At the harmonic transition-state theory on RPBE//rev-vdW-DF2 level, the reaction Rh(acac)(cod)* + O* → Rh(cod)* + CH3C(O)2CHC(CH3)O* on Rh(100) (acac: acetylacetonate, cod: 1,5-cyclooctadiene) (remark: only an estimate, as no saddle converged) shows a log10(kf/s⁻¹) at 200 °C, per site at unit coverages of 7.9, a log10(kf/s⁻¹) at 300 °C, per site at unit coverages of 8.7, a log10(kf/s⁻¹) at 400 °C, per site at unit coverages of 9.2 and a log10 of the reverse rate coefficient in s⁻¹ per surface site at 300 °C, for unit coverages of the reacting species of 7.1. According to harmonic transition-state theory on r2SCAN+rVV10//rev-vdW-DF2, the reaction Ru(PhEt)(chd)* → Ru(cyclo[C(CH2CH2)CHCHCHCHCH])(chd)* + H* on Ru(10-15) precovered with 5.9 NH per nm² (1.69 nm² cell, PhEt: ethylbenzene, chd: 1,3-cyclohexadiene) (remark: the same calculation in rev-vdW-DF2 missed its lab check on clean surfaces' barriers; a bond is so stretched that an adsorbate may be little more than its pieces; the layer rearranges into a higher form than its reference, and a lower one may exist; an adsorbate's ring lies on the surface, and has nearly left its metal; it may split as it lands; the search may have missed a lower arrangement of the layer; may be too fast, as any rise to the separated fragments isn't counted) has a log10 of the forward rate constant in s⁻¹ at 200 °C of 4.0, a log10 of the forward rate constant in s⁻¹ at 300 °C of 5.4 and a log10 of the forward rate constant in s⁻¹ at 400 °C of 6.5. At the harmonic transition-state theory on rev-vdW-DF2 level, the reaction Ir(EtCp)(chd)* → Ir(chd)* + (EtCp)* on Ir(211) (chd: 1,3-cyclohexadiene) (remark: this method missed its lab check on barriers; an adsorbate's ring lies on the surface, and has nearly left its metal) shows a log10 of the forward rate constant in s⁻¹ at 200 °C of 11.9, a log10 of the forward rate constant in s⁻¹ at 300 °C of 12.1 and a log10 of the forward rate constant in s⁻¹ at 400 °C of 12.3. According to harmonic transition-state theory on rev-vdW-DF2, the reaction MoCp(CO)2(NO)* → Mo(CO)2(NO)* + (Cp)* on Mo(111) (remark: this method missed its lab check on barriers; an adsorbate's ring lies on the surface, and has nearly left its metal; it probably has a faster way to split) has a log10 of the forward rate constant in s⁻¹ at 200 °C of 6.4, a log10 of the forward rate constant in s⁻¹ at 300 °C of 7.7 and a log10 of the forward rate constant in s⁻¹ at 400 °C of 8.6. At the harmonic transition-state theory on r2SCAN+rVV10//rev-vdW-DF2 level, the reaction CH3CHCH* → CH3CCH* + H* on Al/Ru-terminated RuAl(110) (remark: the same calculation in rev-vdW-DF2 missed its lab check on barriers; the saddle is mainly another motion than the bond's breaking; the slab's lower magnetic state isn't used) shows a log10 of the forward rate constant in s⁻¹ at 200 °C of 9.3, a log10 of the forward rate constant in s⁻¹ at 300 °C of 9.9, a log10 of the forward rate constant in s⁻¹ at 400 °C of 10.2 and a log10 of the reverse rate coefficient in s⁻¹ per surface site at 300 °C, for unit coverages of the reacting species of 0.8.